Computed values

| crystal | space group | case | theory | remark | result | experimental value |
|---|---|---|---|---|---|---|
| RbVCl6 | R-3, rhombohedral | - | GGA-PBEsol | doubtful | static relative permittivity 15.0 | - |
| Ga2Al3As5 | Imm2, orthorhombic | - | GGA-PBEsol | - | v_t (polycrystal) 3.071 km s⁻¹; θ_D from elastic constants 358.2 K | - |
| IrCu3 | Pm-3m | - | SCAN+rVV10 | doubtful | DOS near E_F (about ±0.2 eV) 0.632 states/eV per atom | - |
| CaYPt4Ga2 | P-6m2, hexagonal | - | WC | - | DOS near E_F (about ±0.2 eV) 0.458 states/eV per atom | - |
| BaCoNiSb2 | I-4m2, tetragonal | - | LDA | doubtful: it includes the strain energy of another functional's geometry | E_form -0.43 eV/atom | - |
| Al3InSi2O10 | Pnn2, orthorhombic | - | GGA-PBEsol | - | E_form -2.74 eV/atom | - |
| InGa4As5 | I-4m2, tetragonal | on the lattice of InGa4P5 | SOGGA11-X | - | calculated smallest direct gap 3.509 eV | Ga0.8In0.2As (alloy, F-43m): band gap 1.13 eV (film, 300 K, direct; epitaxial single crystal on (100) GaAs, n = 1e17-1e18 cm-3, electroreflectance) |
| Be3ZnSe4 | P-43m, cubic | - | LAK | - | calculated bandgap energy 3.55 eV | - |
| η-Ti3N2 | - | at 20 GPa | LDA | - | DOS near E_F (about ±0.2 eV) 0.476 states/eV per atom | - |
| Si6GeCSn4 | C2, monoclinic | -1.2% biaxial strain in the (001) plane | optB88-vdW | - | DOS near E_F (about ±0.4 eV) 0.135 states/eV per atom | - |
| BaSrSnGe | Amm2, orthorhombic | - | LDA (VWN) | - | DOS near E_F (about ±0.2 eV) 0.379 states/eV per atom; average v_F 4.008 10⁵ m/s | - |
| In2LuAlSe6 | R3 | - | GGA-PBEsol | - | E_form -0.85 eV/atom | - |